Relaxed structures from a DFT study of Nb on Ga's site in GaAl3P4 (P-43m)

They can include metastable forms and reference structures, such as a clean host or a free molecule. Learned potentials proposed many of the starting structures, and made any amorphous part.

A periodic cell (Al18Ga5NbP24, charge +2), relaxed in r2SCAN with forces of up to 0.15 eV/Å left:
48
Lattice="-5.4726 -5.4726 5.4726 -5.4726 5.4726 5.4726 -5.4726 0 -10.9453" pbc="T T T"
P -6.834 1.37 -6.837
Al -8.157 -2.689 -5.513
Ga -5.466 -0.006 -5.466
Al -8.172 2.706 -5.42
P -9.545 -4.069 -4.076
P -6.829 -1.367 -4.098
P -9.571 1.354 -4.104
Al -2.781 -0.039 -2.784
Al -10.977 -2.688 -2.693
Al -8.196 -0.006 -2.733
Al -10.885 2.704 -2.701
Al -5.475 2.726 -2.735
P -6.833 -4.094 -1.369
P -9.559 -1.365 -1.366
P -4.114 -1.367 -1.375
P -12.303 1.368 -1.366
P -6.843 1.369 -1.373
P -9.569 4.108 -1.362
Al -8.207 -2.746 -0.003
Ga -10.922 -0.002 0.005
Ga -5.489 -0.004 -0.014
Al -8.207 2.724 -0.004
P -9.581 -4.095 1.361
P -12.299 -1.364 1.367
P -6.853 -1.366 1.358
P -9.57 1.369 1.366
P -4.115 1.37 1.361
P -6.845 4.109 1.354
Al -5.437 -2.69 2.685
Al -8.217 -0.007 2.724
Al -10.941 2.726 2.726
Al -5.531 2.705 2.696
Al -13.633 -0.039 2.776
Al -2.774 0.052 2.77
P -6.869 -4.071 4.071
P -9.585 -1.367 4.09
P -4.103 -1.366 4.101
P -6.844 1.353 4.098
P -4.089 4.083 4.082
Al -8.243 2.704 5.415
Nb -5.474 -5.457 5.475
Al -8.258 -2.689 5.506
Ga -10.949 -0.006 5.457
Ga -5.471 0.01 5.469
P -6.84 -1.362 6.839
P -9.582 1.367 6.832
P -6.86 4.078 6.862
Al -8.17 0.053 8.169

A periodic cell (Al18Ga5NbP24, atomic moments summing to 1.3 μB), relaxed in r2SCAN with forces of up to 0.17 eV/Å left:
48
Lattice="-5.4726 -5.4726 5.4726 -5.4726 5.4726 5.4726 -5.4726 0 -10.9453" pbc="T T T"
P -6.828 1.359 -6.854
Al -8.178 -2.705 -5.477
Ga -5.461 0 -5.488
Al -8.184 2.712 -5.473
P -6.821 -1.351 -4.103
P -9.574 1.366 -4.106
P -9.507 -4.039 -4.043
Al -13.656 0.004 -2.759
Al -2.763 -0.001 -2.767
Al -10.941 -2.707 -2.716
Al -8.203 0.006 -2.741
Al -10.938 2.712 -2.716
Al -5.475 2.736 -2.74
P -6.829 -4.093 -1.355
P -4.101 -1.374 -1.378
P -9.567 -1.349 -1.36
P -12.313 1.358 -1.355
P -6.839 1.372 -1.374
P -9.566 4.099 -1.374
Al -8.207 -2.729 -0.004
Ga -10.944 -0.003 0.011
Ga -5.469 -0.001 -0.019
Al -8.208 2.733 -0.003
P -9.584 -4.093 1.349
P -12.314 -1.372 1.373
P -6.846 -1.348 1.351
P -9.576 1.372 1.368
P -4.101 1.36 1.351
P -6.849 4.1 1.366
Al -5.474 -2.707 2.709
Al -8.21 0.005 2.733
Al -10.941 2.737 2.732
Al -5.478 2.713 2.711
Al -13.652 0 2.761
Al -2.76 0.002 2.753
P -6.908 -4.039 4.037
P -4.044 4.042 4.043
P -9.592 -1.353 4.093
P -4.111 -1.371 4.11
P -6.842 1.365 4.101
Nb -5.473 -5.463 5.471
Al -8.237 -2.705 5.469
Ga -10.952 -0.003 5.479
Ga -5.471 0.001 5.47
Al -8.231 2.71 5.466
P -6.832 -1.369 6.83
P -9.589 1.358 6.847
P -6.902 4.039 6.899

A periodic cell (Al18Ga5NbP24, charge -2, atomic moments summing to 1.9 μB), relaxed in r2SCAN with forces of up to 0.12 eV/Å left:
48
Lattice="-5.4726 -5.4726 5.4726 -5.4726 5.4726 5.4726 -5.4726 0 -10.9453" pbc="T T T"
P -6.844 1.359 -6.857
Al -8.201 -2.742 -5.469
Ga -5.47 0.01 -5.498
Al -8.197 2.746 -5.492
P -6.828 -1.35 -4.114
P -9.578 1.386 -4.113
P -9.492 -4.06 -4.03
Al -13.648 -0.018 -2.754
Al -8.211 0.017 -2.758
Al -2.753 0.017 -2.759
Al -10.928 -2.739 -2.734
Al -5.477 -2.73 -2.74
Al -10.954 2.74 -2.726
P -4.102 -1.368 -1.387
P -9.563 -1.347 -1.369
P -12.306 1.349 -1.359
P -6.841 1.378 -1.378
P -9.563 4.102 -1.372
P -6.821 -4.089 -1.345
Al -8.203 -2.719 -0.001
Ga -10.944 -0.008 0.008
Ga -5.467 0.002 -0.017
Al -8.208 2.735 -0.003
P -9.594 -4.088 1.339
P -12.312 -1.367 1.38
P -6.839 -1.344 1.359
P -9.576 1.376 1.37
P -4.106 1.357 1.358
P -6.855 4.103 1.367
P -1.466 -1.429 1.463
Al -10.939 -2.729 2.731
Al -5.477 -2.743 2.724
Al -8.199 0.018 2.743
Al -5.464 2.743 2.727
Al -13.663 0.015 2.754
Al -2.769 -0.016 2.751
P -6.913 -4.06 4.018
P -9.582 -1.35 4.099
P -4.12 -1.385 4.115
P -6.842 1.385 4.11
Al -8.213 -2.743 5.454
Ga -10.946 0.001 5.487
Ga -5.472 -0.015 5.471
Al -8.227 2.741 5.485
Nb -5.482 5.452 5.482
P -6.824 -1.386 6.823
P -9.572 1.348 6.847
P -9.491 -1.411 9.488

A periodic cell (Al18Ga5NbP24, charge -1, atomic moments summing to 1.7 μB), relaxed in r2SCAN with forces of up to 0.13 eV/Å left:
48
Lattice="-5.4726 -5.4726 5.4726 -5.4726 5.4726 5.4726 -5.4726 0 -10.9453" pbc="T T T"
P -6.826 1.354 -6.866
P -9.587 -1.369 -6.828
Al -8.188 -2.723 -5.475
Ga -5.455 0.006 -5.497
Al -8.175 2.717 -5.493
P -9.503 -4.051 -4.069
P -6.82 -1.343 -4.116
P -9.569 1.382 -4.112
Al -13.649 0.001 -2.753
Al -8.206 0.01 -2.751
Al -10.932 -2.732 -2.747
Al -5.474 -2.728 -2.746
Al -2.76 0.021 -2.748
Al -10.95 2.719 -2.724
P -6.827 -4.089 -1.355
P -14.95 -1.424 -1.449
P -9.568 -1.353 -1.369
P -4.107 -1.371 -1.38
P -12.308 1.357 -1.356
P -6.842 1.376 -1.377
P -9.559 4.102 -1.386
Al -8.203 -2.717 -0.004
Ga -10.942 -0.004 0.005
Ga -5.473 0 -0.014
Al -8.207 2.741 -0.004
P -9.582 -4.085 1.347
P -12.309 -1.372 1.373
P -6.839 -1.352 1.361
P -9.573 1.373 1.367
P -4.11 1.364 1.353
P -6.856 4.105 1.376
P -1.485 -1.444 1.458
Al -10.94 -2.728 2.735
Al -5.476 -2.733 2.74
Al -13.653 0.021 2.742
Al -8.204 0.01 2.74
Al -2.77 0.004 2.748
Al -5.467 2.727 2.725
P -6.905 -4.052 4.057
P -9.588 -1.348 4.102
P -6.848 1.381 4.109
Al -8.223 -2.724 5.465
Ga -10.953 -0.002 5.485
Ga -5.471 0 5.469
Al -8.249 2.713 5.484
Nb -5.486 5.423 5.485
P -6.826 -1.368 6.822
P -9.592 1.348 6.859

A periodic cell (Al18Ga5NbP24, charge +1, atomic moments summing to 0.7 μB), relaxed in r2SCAN with forces of up to 0.18 eV/Å left:
48
Lattice="-5.4726 -5.4726 5.4726 -5.4726 5.4726 5.4726 -5.4726 0 -10.9453" pbc="T T T"
P -6.817 1.355 -6.855
Al -8.149 -2.692 -5.507
Ga -5.445 0 -5.481
Al -8.166 2.696 -5.455
P -9.521 -4.032 -4.083
P -6.814 -1.351 -4.111
P -9.562 1.35 -4.111
Al -2.757 -0.02 -2.769
Al -10.954 -2.699 -2.71
Al -8.189 -0.002 -2.74
Al -10.902 2.7 -2.716
Al -5.469 2.732 -2.739
P -6.836 -4.092 -1.379
P -9.56 -1.356 -1.37
P -4.102 -1.376 -1.383
P -12.302 1.358 -1.371
P -6.831 1.368 -1.375
P -9.561 4.103 -1.377
Al -8.203 -2.735 -0.013
Ga -10.931 -0.005 0.001
Ga -5.47 -0.007 -0.02
Al -8.2 2.73 -0.011
P -6.845 -1.359 1.346
P -4.099 1.36 1.348
P -9.568 -4.09 1.357
P -12.301 -1.375 1.36
P -9.57 1.373 1.356
P -6.843 4.104 1.358
Al -5.448 -2.698 2.687
Al -13.646 -0.023 2.747
Al -8.212 -0.002 2.716
Al -2.746 0.021 2.742
Al -10.938 2.733 2.718
Al -5.5 2.701 2.694
P -6.878 -4.033 4.062
P -9.585 -1.355 4.085
P -4.093 -1.367 4.091
P -6.844 1.353 4.089
P -4.071 4.031 4.072
Al -8.241 2.694 5.436
Nb -5.468 -5.462 5.469
Al -8.25 -2.692 5.483
Ga -10.957 -0.007 5.455
Ga -5.467 0.004 5.461
P -6.838 -1.364 6.834
P -9.591 1.35 6.834
P -6.867 4.026 6.858
Al -8.187 0.021 8.182

A periodic cell (Al36Ga11NbP48, charge +2), relaxed in r2SCAN:
96
Lattice="5.4726 10.9453 5.4726 5.4726 5.4726 -10.9453 -5.4726 10.9453 -5.4726" pbc="T T T"
Al 0.051 13.646 -13.635
P 1.37 15.058 -12.297
Al 2.701 8.258 -10.896
Ga 0.005 10.959 -10.938
Al 2.747 13.684 -10.931
Ga 0 16.425 -10.924
Al 2.735 19.15 -10.934
P 4.107 9.599 -9.576
P 1.371 12.323 -9.573
P -1.372 15.055 -9.573
P 4.101 15.06 -9.571
P 1.37 17.79 -9.571
P 4.103 20.526 -9.577
Al -2.691 11.003 -8.255
Al 2.69 5.53 -8.163
Al -0.005 8.226 -8.197
Al 5.428 8.258 -8.165
Al 2.734 10.961 -8.199
Al 0.011 13.698 -8.213
Al 5.462 13.682 -8.217
Al 2.731 16.42 -8.205
Al 5.462 19.151 -8.21
Al 2.734 21.885 -8.213
P 4.103 6.849 -6.828
P 1.373 9.583 -6.844
P 6.85 9.579 -6.835
P -1.356 12.323 -6.842
P 4.104 12.326 -6.842
P 1.372 15.052 -6.837
P 6.823 15.061 -6.841
P 4.095 17.795 -6.844
P 1.365 20.528 -6.844
P 6.838 20.52 -6.847
P 4.097 23.26 -6.846
Al 2.747 2.753 -5.477
Ga 0.008 5.486 -5.467
Al 2.733 8.225 -5.461
Ga 5.46 10.948 -5.476
Ga 0.021 10.952 -5.473
Al 8.165 13.649 -5.522
Al -2.692 13.731 -5.517
Al 2.736 13.684 -5.47
Ga -0.003 16.421 -5.485
Ga 5.451 16.428 -5.472
Al 2.724 19.157 -5.482
Al -2.691 8.175 -5.422
P 1.372 6.85 -4.102
P -1.351 9.586 -4.104
P 4.109 9.579 -4.101
P -4.093 12.343 -4.093
P 1.374 12.318 -4.103
P 6.844 12.317 -4.105
P 9.55 15.033 -4.072
P -1.362 15.052 -4.096
P 4.102 15.056 -4.107
P 1.367 17.789 -4.101
P 6.827 17.798 -4.104
P 4.096 20.521 -4.112
Al 0.05 2.785 -2.771
Al -0.051 19.121 -2.781
Al -2.723 5.472 -2.723
Al 2.746 5.489 -2.739
Al 0.014 8.211 -2.726
Al 5.475 8.211 -2.737
Al -2.694 10.907 -2.694
Al 2.74 10.946 -2.742
Al 0.011 13.678 -2.738
Al 5.462 13.683 -2.749
Al 2.732 16.412 -2.738
P 1.37 4.126 -1.365
P -1.37 6.855 -1.37
P 4.103 6.853 -1.369
P 1.374 9.587 -1.372
P -1.369 12.327 -1.369
P 4.1 12.322 -1.377
P 6.833 15.047 -1.377
P 1.368 15.053 -1.37
P -1.373 17.778 -1.372
P 4.099 17.787 -1.375
P 1.397 20.506 -1.396
Ga 0.001 5.499 0.001
Al 2.728 8.209 -0.011
Ga -0.002 10.936 -0.001
Ga 5.472 10.955 -0.022
Al 2.734 13.678 -0.01
Ga -0.002 16.405 -0.001
Nb 0.005 21.874 0.006
P 1.37 6.852 1.37
P 4.103 9.589 1.35
P 1.367 12.323 1.368
P 6.84 12.325 1.355
P 4.098 15.047 1.366
P 1.371 17.776 1.371
Al 2.724 5.469 2.724
Al 2.695 10.906 2.696
P 4.099 12.331 4.099

A periodic cell (Al36Ga11NbP48, atomic moments summing to 1.3 μB), relaxed in r2SCAN:
96
Lattice="5.4726 10.9453 5.4726 5.4726 5.4726 -10.9453 -5.4726 10.9453 -5.4726" pbc="T T T"
Al -0.001 13.662 -13.659
P 1.369 15.051 -12.314
Al 2.718 8.23 -10.944
Ga 0.001 10.948 -10.946
Al 2.737 13.683 -10.945
Ga -0.002 16.421 -10.947
Al 2.736 19.156 -10.94
P 4.102 9.58 -9.575
P 1.371 12.316 -9.578
P 4.105 15.049 -9.578
P -1.369 15.051 -9.577
P 1.369 17.787 -9.575
P 4.104 20.526 -9.576
Al 2.712 5.473 -8.187
Al 0.002 8.21 -8.209
Al 5.472 8.232 -8.187
Al -2.715 10.947 -8.232
Al 2.735 10.946 -8.209
Al 0.002 13.681 -8.213
Al 5.471 13.681 -8.208
Al 2.737 16.415 -8.211
Al 5.47 19.154 -8.211
Al 2.734 21.887 -8.206
P 4.098 6.847 -6.844
P 1.368 9.578 -6.842
P 6.843 9.591 -6.827
P -1.371 12.32 -6.847
P 4.099 12.317 -6.843
P 1.37 15.047 -6.847
P 6.839 15.05 -6.843
P 4.101 17.789 -6.846
P 1.365 20.523 -6.841
P 6.832 20.531 -6.847
P 4.096 23.252 -6.83
Al 2.735 2.737 -5.47
Ga -0.001 5.475 -5.471
Al -2.714 8.19 -5.473
Al 2.732 8.208 -5.47
Nb -5.471 10.94 -5.469
Ga -0.002 10.947 -5.474
Ga 5.463 10.947 -5.466
Al -2.714 13.705 -5.473
Al 2.736 13.682 -5.473
Al 8.185 13.66 -5.472
Ga 0.007 16.42 -5.482
Ga 5.473 16.421 -5.473
Al 2.739 19.156 -5.477
P 1.367 6.843 -4.101
P -1.368 9.579 -4.103
P 4.098 9.574 -4.103
P 1.37 12.315 -4.104
P 6.827 12.306 -4.095
P -4.052 12.37 -4.053
P 9.522 14.998 -4.05
P -1.354 15.063 -4.102
P 4.105 15.05 -4.107
P 1.378 17.778 -4.117
P 6.842 17.791 -4.103
P 4.116 20.52 -4.117
Al 0.001 2.758 -2.755
Al 0 19.133 -2.76
Al -2.737 5.472 -2.737
Al 2.737 5.473 -2.737
Al 0.001 8.21 -2.736
Al 5.472 8.209 -2.737
Al -2.715 10.948 -2.714
Al 2.733 10.942 -2.736
Al 0.005 13.683 -2.736
Al 5.467 13.683 -2.733
Al 2.739 16.415 -2.738
P 1.37 4.107 -1.371
P -1.372 6.845 -1.372
P 4.102 6.845 -1.373
P 1.368 9.577 -1.368
P -1.36 12.324 -1.36
P 4.098 12.315 -1.372
P 6.828 15.046 -1.356
P 1.369 15.054 -1.368
P -1.373 17.79 -1.373
P 4.114 17.779 -1.376
P 1.421 20.471 -1.422
Ga -0.001 5.474 -0.001
Al 2.737 8.208 -0.001
Ga 0 10.946 0
Ga 5.471 10.949 0.001
Al 2.734 13.681 -0.001
Ga 0 16.423 0
P 1.369 6.844 1.369
P 4.103 9.577 1.367
P 1.36 12.318 1.36
P 6.842 12.318 1.37
P 4.098 15.059 1.36
P 1.371 17.791 1.371
Al 2.736 5.473 2.736
Al 2.716 10.945 2.717
P 4.055 12.363 4.055

A periodic cell (Al36Ga11NbP48, charge -1, atomic moments summing to 1.6 μB), relaxed in r2SCAN:
96
Lattice="5.4726 10.9453 5.4726 5.4726 5.4726 -10.9453 -5.4726 10.9453 -5.4726" pbc="T T T"
Al 2.737 21.889 -13.678
P 1.369 15.047 -12.318
P 4.109 17.783 -12.306
P 4.097 23.268 -12.317
Ga 0.001 16.414 -10.953
Ga 5.469 10.94 -10.947
Al 2.727 13.681 -10.948
Ga 5.467 16.419 -10.947
Al 2.738 19.15 -10.944
Ga 5.475 21.902 -10.94
P 4.101 9.572 -9.577
P 1.368 12.31 -9.576
P -1.369 15.048 -9.58
P 4.102 15.042 -9.579
P 1.365 17.786 -9.575
P 6.821 17.785 -9.59
P 4.104 20.523 -9.579
P 6.848 23.261 -9.568
Al 5.49 8.216 -8.205
Al 2.734 10.933 -8.215
Al -0.003 13.674 -8.214
Al 5.467 13.675 -8.205
Al 2.735 16.411 -8.214
Al 8.181 16.413 -8.228
Al 5.472 19.155 -8.209
Al 2.739 21.887 -8.204
Al 8.202 21.879 -8.209
Al 5.47 24.625 -8.209
P 4.098 6.842 -6.852
P 9.471 17.87 -6.933
P 1.366 9.572 -6.845
P 6.841 9.586 -6.827
P -1.374 12.315 -6.845
P 4.093 12.308 -6.841
P 1.367 15.043 -6.848
P 6.836 15.04 -6.844
P 4.096 17.786 -6.847
P 1.364 20.522 -6.84
P 6.823 20.534 -6.838
P 4.1 23.255 -6.832
Al -2.726 8.202 -5.464
Al 2.731 8.198 -5.477
Ga -0.004 10.939 -5.471
Ga 5.468 10.943 -5.46
Al -2.723 13.692 -5.453
Al 2.736 13.683 -5.47
Al 8.193 13.674 -5.453
Ga 0.01 16.416 -5.473
Ga 5.475 16.414 -5.475
Al 2.737 19.157 -5.471
Al 8.179 19.169 -5.471
Ga 5.462 21.891 -5.474
Al 2.734 24.614 -5.465
P 1.37 6.835 -4.102
P -1.364 9.574 -4.1
P 4.093 9.57 -4.107
P 1.369 12.314 -4.104
P 6.827 12.304 -4.092
P 9.541 14.998 -4.059
P -1.354 15.062 -4.1
P 4.103 15.05 -4.102
P 1.378 17.776 -4.113
P 6.84 17.779 -4.097
P 4.12 20.514 -4.114
P -4.043 12.345 -4.049
Al 2.734 5.461 -2.737
Al 0.004 8.208 -2.741
Al 5.47 8.209 -2.737
Al -2.73 10.938 -2.736
Al 2.73 10.937 -2.735
Al 0 13.677 -2.731
Al 5.47 13.683 -2.728
Al 2.738 16.413 -2.726
Al 8.195 16.389 -2.73
Al 0.02 19.146 -2.741
Al 5.47 19.141 -2.736
Al 2.749 21.861 -2.744
P 1.369 4.099 -1.37
P -1.374 6.844 -1.375
P 4.103 6.837 -1.373
P 1.368 9.57 -1.363
P 4.095 12.311 -1.37
P 1.363 15.048 -1.362
P 4.114 17.775 -1.366
P 1.428 20.462 -1.391
P 6.835 15.037 -1.35
Al 2.743 8.206 0.005
Ga 5.469 10.942 0.009
Al 2.731 13.679 0.006
Ga 5.476 16.41 -0.006
P 1.368 6.841 1.369
P 4.103 9.571 1.376
P 6.846 12.305 1.378
P 4.102 15.061 1.355
Al 5.467 13.697 2.713
Nb 5.443 10.98 5.437

A periodic cell (Al36Ga11NbP48, charge +1, atomic moments summing to 0.7 μB), relaxed in r2SCAN:
96
Lattice="5.4726 10.9453 5.4726 5.4726 5.4726 -10.9453 -5.4726 10.9453 -5.4726" pbc="T T T"
P 1.381 17.85 -15.024
Al 0.029 13.644 -13.637
P 1.374 15.053 -12.304
Al 2.712 8.24 -10.919
Ga 0.003 10.946 -10.937
Al -2.726 13.686 -10.949
Al 2.745 13.682 -10.936
Ga 0.001 16.42 -10.938
Al 2.734 19.152 -10.937
P 4.104 9.59 -9.575
P 1.37 12.318 -9.575
P -1.368 15.052 -9.577
P 4.107 15.054 -9.573
P 1.37 17.786 -9.574
P 4.105 20.521 -9.575
Al 2.713 5.497 -8.184
Al 0 8.213 -8.203
Al 5.447 8.249 -8.17
Al 8.201 10.942 -8.213
Al -2.711 10.97 -8.234
Al 2.735 10.953 -8.205
Al 0.005 13.686 -8.213
Al 5.471 13.681 -8.211
Al 2.734 16.414 -8.208
Al 5.469 19.15 -8.208
Al 0.002 19.154 -8.21
Al 2.736 21.881 -8.208
P 4.099 6.845 -6.836
P 1.371 9.579 -6.843
P 6.846 9.585 -6.828
P -1.366 12.316 -6.844
P 4.103 12.321 -6.843
P 1.371 15.045 -6.843
P 6.837 15.057 -6.84
P 4.098 17.79 -6.844
P 1.365 20.522 -6.841
P 6.838 20.523 -6.846
P 4.1 23.245 -6.833
Ga 0.007 5.48 -5.471
Al 2.734 8.216 -5.465
Ga 0.01 10.948 -5.473
Ga 5.464 10.948 -5.471
Al -2.702 13.716 -5.495
Al 2.737 13.681 -5.472
Al 8.175 13.651 -5.495
Ga 0 16.414 -5.486
Ga 5.462 16.422 -5.472
Al 2.729 19.152 -5.477
Al -2.699 8.178 -5.447
P 1.371 6.848 -4.102
P -1.363 9.584 -4.104
P 4.107 9.577 -4.103
P 1.374 12.314 -4.104
P 6.837 12.307 -4.097
P 4.105 15.05 -4.106
P 9.553 14.99 -4.06
P -1.36 15.056 -4.097
P 1.372 17.772 -4.114
P 6.838 17.788 -4.103
P 4.101 20.515 -4.107
Al 0.032 2.774 -2.769
Al -0.024 19.117 -2.779
Al -2.726 5.47 -2.731
Al 2.744 5.481 -2.74
Al 0.006 8.211 -2.732
Al -2.716 10.93 -2.716
Al 2.739 10.942 -2.739
Al 0.008 13.678 -2.738
Al 5.469 13.681 -2.74
Al 2.736 16.408 -2.738
P 1.375 4.117 -1.37
P -1.369 6.849 -1.371
P 4.104 6.848 -1.372
P 1.371 9.581 -1.371
P -1.371 12.323 -1.369
P 4.103 12.316 -1.375
P 1.368 15.049 -1.369
P 6.839 15.047 -1.371
P -1.372 17.782 -1.374
P 4.108 17.779 -1.377
P 1.396 20.463 -1.408
Ga 0.002 5.485 0
Al 2.731 8.207 -0.007
Ga 0.001 10.941 -0.001
Ga 5.474 10.949 -0.008
Al 2.739 13.678 -0.007
Ga -0.001 16.411 0
Nb 0.006 21.87 0.007
P 1.371 6.847 1.371
P 4.103 9.58 1.358
P 1.373 12.319 1.37
P 6.847 12.318 1.361
P 4.103 15.052 1.359
P 1.373 17.779 1.373
Al 2.721 10.926 2.718
P 4.1 12.365 4.084

A periodic cell (Al18Ga5NbP24, charge +2), relaxed in HSE06:
48
Lattice="-5.4726 -5.4726 5.4726 -5.4726 5.4726 5.4726 -5.4726 0 -10.9453" pbc="T T T"
P -6.837 1.37 -6.833
Nb -10.948 -5.453 -5.468
Al -8.16 -2.694 -5.516
Ga -5.466 -0.002 -5.458
Al -8.175 2.71 -5.42
P -9.556 -4.078 -4.085
P -6.834 -1.371 -4.097
P -9.57 1.356 -4.103
Al -2.778 -0.043 -2.779
Al -10.983 -2.692 -2.694
Al -8.198 -0.006 -2.734
Al -10.883 2.709 -2.704
Al -5.476 2.726 -2.732
P -6.837 -4.094 -1.376
P -9.558 -1.372 -1.37
P -4.118 -1.366 -1.372
P -12.302 1.369 -1.371
P -6.846 1.368 -1.374
P -9.571 4.111 -1.359
Al -8.207 -2.749 -0.003
Ga -10.918 -0.002 0
Ga -5.494 -0.002 -0.009
Al -8.207 2.725 -0.004
P -9.577 -4.094 1.369
P -12.295 -1.364 1.364
P -6.854 -1.372 1.362
P -9.567 1.368 1.366
P -4.115 1.37 1.365
P -6.844 4.112 1.351
Al -5.433 -2.693 2.688
Al -8.215 -0.007 2.725
Al -10.939 2.725 2.724
Al -5.532 2.711 2.697
Al -13.636 -0.043 2.771
Al -2.769 0.052 2.768
P -6.857 -4.081 4.08
P -9.579 -1.372 4.089
P -4.102 -1.365 4.1
P -6.844 1.356 4.096
P -4.102 4.096 4.095
Ga -10.947 -0.004 5.45
Al -8.241 2.708 5.413
Al -8.254 -2.694 5.509
Ga -5.471 0.012 5.468
P -6.841 -1.361 6.839
P -9.58 1.368 6.83
P -6.849 4.088 6.85
Al -8.174 0.053 8.171

A periodic cell (Al18Ga5NbP24, charge +1, net moment 1 μB), relaxed in HSE06:
48
Lattice="-5.4726 -5.4726 5.4726 -5.4726 5.4726 5.4726 -5.4726 0 -10.9453" pbc="T T T"
P -6.817 1.355 -6.852
Al -8.157 -2.697 -5.507
Ga -5.445 0 -5.476
Al -8.17 2.7 -5.456
P -9.537 -4.04 -4.095
P -6.818 -1.357 -4.111
P -9.562 1.354 -4.11
Al -2.749 -0.022 -2.762
Al -10.956 -2.701 -2.713
Al -8.193 -0.004 -2.742
Al -10.904 2.704 -2.718
Al -5.469 2.733 -2.741
P -6.841 -4.093 -1.387
P -9.56 -1.361 -1.37
P -4.102 -1.374 -1.381
P -12.304 1.358 -1.372
P -6.836 1.37 -1.381
P -9.562 4.103 -1.378
Al -8.202 -2.739 -0.011
Ga -10.927 -0.002 0
Ga -5.474 -0.002 -0.022
Al -8.2 2.731 -0.011
P -6.842 -1.362 1.347
P -9.563 -4.094 1.364
P -12.301 -1.373 1.358
P -9.566 1.371 1.359
P -4.099 1.361 1.351
P -6.841 4.105 1.355
Al -5.448 -2.702 2.691
Al -13.654 -0.022 2.74
Al -8.209 -0.004 2.719
Al -2.741 0.021 2.738
Al -10.936 2.733 2.718
Al -5.499 2.706 2.697
P -6.866 -4.042 4.074
P -9.584 -1.358 4.087
P -4.091 -1.366 4.088
P -6.842 1.355 4.088
P -4.082 4.041 4.083
Al -8.236 2.698 5.436
Nb -5.469 -5.462 5.468
Al -8.245 -2.696 5.484
Ga -10.957 -0.002 5.451
Ga -5.466 0.004 5.461
P -6.839 -1.362 6.837
P -9.589 1.352 6.833
P -6.856 4.036 6.847
Al -8.192 0.021 8.187

A periodic cell (Al18Ga5NbP24, net moment 2 μB), relaxed in HSE06 with forces of up to 0.12 eV/Å left:
48
Lattice="-5.4726 -5.4726 5.4726 -5.4726 5.4726 5.4726 -5.4726 0 -10.9453" pbc="T T T"
P -6.831 1.358 -6.853
Al -8.187 -2.715 -5.477
Ga -5.456 0.002 -5.489
Al -8.192 2.717 -5.479
P -9.526 -4.051 -4.059
P -6.826 -1.353 -4.111
P -9.573 1.369 -4.107
Al -2.751 0.004 -2.757
Al -10.945 -2.714 -2.724
Al -5.476 -2.733 -2.738
Al -13.663 0 -2.748
Al -8.21 0 -2.743
Al -10.941 2.716 -2.722
P -6.841 -4.096 -1.36
P -9.579 -1.353 -1.36
P -4.095 -1.376 -1.38
P -12.309 1.357 -1.355
P -6.843 1.376 -1.387
P -9.565 4.097 -1.377
Al -8.207 -2.724 -0.003
Ga -10.941 0.003 0.021
Ga -5.472 0.002 -0.03
Al -8.207 2.732 -0.003
P -4.106 1.357 1.349
P -9.576 -4.095 1.352
P -12.317 -1.376 1.371
P -6.835 -1.351 1.353
P -9.571 1.377 1.38
P -6.849 4.098 1.369
Al -10.939 -2.732 2.731
Al -5.471 -2.715 2.717
Al -13.663 0.002 2.748
Al -8.205 0 2.737
Al -2.753 0 2.743
Al -5.475 2.717 2.715
P -6.888 -4.052 4.053
P -9.588 -1.353 4.106
P -4.107 -1.366 4.107
P -6.842 1.37 4.101
P -4.062 4.055 4.058
Nb -5.473 -5.463 5.473
Al -8.227 -2.715 5.47
Ga -10.958 0.003 5.48
Ga -5.471 0.002 5.468
Al -8.225 2.716 5.473
P -6.835 -1.364 6.831
P -9.585 1.356 6.848
P -6.885 4.051 6.885

A periodic cell (Al18Ga5NbP24, charge -1, net moment 3 μB), relaxed in HSE06:
48
Lattice="-5.4726 -5.4726 5.4726 -5.4726 5.4726 5.4726 -5.4726 0 -10.9453" pbc="T T T"
P -6.825 1.356 -6.861
P -9.582 -1.355 -6.833
Al -8.205 -2.736 -5.479
Ga -5.456 0.006 -5.494
Al -8.184 2.722 -5.497
P -9.519 -4.065 -4.079
P -6.832 -1.349 -4.126
P -9.57 1.381 -4.112
Al -10.937 -2.741 -2.761
Al -8.211 0.005 -2.751
Al -5.485 -2.72 -2.741
Al -13.66 0.007 -2.74
Al -2.748 0.024 -2.742
Al -10.953 2.721 -2.727
P -6.84 -4.089 -1.357
P -14.963 -1.413 -1.442
P -9.584 -1.358 -1.376
P -4.099 -1.375 -1.379
P -6.84 1.384 -1.391
P -9.561 4.102 -1.386
P -12.297 1.355 -1.349
Al -8.204 -2.705 -0.003
Ga -10.933 -0.001 0.018
Ga -5.475 0.003 -0.026
Al -8.209 2.738 -0.006
P -9.572 -4.089 1.346
P -4.116 1.362 1.347
P -12.312 -1.374 1.371
P -6.821 -1.356 1.366
P -9.571 1.383 1.384
P -6.858 4.099 1.376
P -1.469 -1.435 1.451
Al -10.929 -2.722 2.73
Al -13.664 0.023 2.734
Al -8.2 0.001 2.741
Al -2.759 0.009 2.737
Al -5.461 2.731 2.727
Al -5.471 -2.743 2.754
P -6.888 -4.066 4.068
P -9.583 -1.351 4.116
P -6.847 1.382 4.104
Al -8.208 -2.735 5.467
Ga -10.961 0.002 5.485
Ga -5.475 0 5.469
Al -8.236 2.716 5.489
Nb -5.485 5.417 5.486
P -6.834 -1.356 6.828
P -9.593 1.348 6.853
